First-principles data

GGA-PBEsol run on tetragonal HgMg₃O₄ in P4/mmm, No. 123 finished: volume per atom = 11.1 Å³ per atom